DFT results

Formula; Space group; System; Theory; Result; experiment
NbBa3Sb2NTe; Pnma; gap: HSE06, wavelength: 589, thickness: 100; r²SCAN with independent particles and HSE06's gap; "spread of the onset of absorption between polarisations 0.16 eV; absorption coefficient at 589 nm 29.86 per μm; limiting solar efficiency of a film 100 nm thick 23.7 %; electronic permittivity by independent particles 7.97"; -
CaMg2Br6; P-31m; -; DFT-HSE06; theoretical band gap 5.50 eV; -
Ga7Cs; R-3m; -; DFT-r2SCAN; "density 5.60 g/cm³; energy above competing phases -45 meV/atom; cohesive energy 2.73 eV/atom; states at Fermi level 0.20 per eV per atom"; -
hexagonal Li2O2; P63/mmc; -; optB86b-vdW; formation energy -1.56 eV/atom; formation enthalpy = -634.3 kJ/mol (298.15 K)
Hg; P6/mmm; non-spin-polarized; r²SCAN+rVV10; formation energy -0.01 eV/atom; -
PtHgO2; C2/m; -; r²SCAN+D4; net magnetic moment 0.00 μB/atom; -
antiperovskite La3AlN; Pm-3m; -; DFT-r2SCAN; phonon-limited resistivity at 300 K along the best direction in r2SCAN 40.89 μΩ cm; -
Cu3Pt; Pm-3m; -; r²SCAN+rVV10; net magnetic moment 0.00 μB/atom; -
ScLuNa2O4; R-3m; temperature: 300; Boltzmann equation in r²SCAN; mean lattice thermal conductivity at 300 K by the Boltzmann equation in r2SCAN 8.39 W/(m K); -
Ta2HgSr3O9; P-3m1; -; DFT-HSE06; theoretical band gap 4.38 eV; -
ZnCd2TeO6; P21/c; -; r²SCAN+rVV10; "density 7.45 g/cm³; energy above competing phases 13 meV/atom; cohesive energy 3.81 eV/atom"; -
Hf3SiO8; Cm; -; DD-r²SCANH with spin-orbit coupling; excess of the least direct gap over the band gap by DD-r2SCANH 0.26 eV; -
CdCu2SrCl6; P312; -; DFT-HSE06; theoretical band gap 3.51 eV; -
NiSc; Pm-3m; wavelength: 800, thickness: 10; DFT-PBE; "least plasma energy over polarisations 6.30 eV; reflectance at 800 nm 59 %; plasmonic quality −ε1/ε2 at 800 nm 0.72; lightness L* 68; redness a* -1; yellowness b* -5"; -
Pt4Sr4SiP3; R3; -; DFT-r2SCAN; "phonon-limited resistivity at 300 K along the best direction in r2SCAN 198.47 μΩ cm; ratio of the highest to the lowest resistivity by direction in r2SCAN 1.14; phonon-limited resistivity at 77 K by Ziman's formula in r2SCAN 31.62 μΩ cm; rise of the phonon-limited resistivity with temperature at 300 K in r2SCAN 0.372 % per K; Drude lifetime of the electrons at 300 K in r2SCAN 5.8 fs; plasma energy in r2SCAN 2.02 eV"; -
CsSb2F7; Fmm2; -; DFT-r2SCAN; theoretical band gap 4.02 eV; -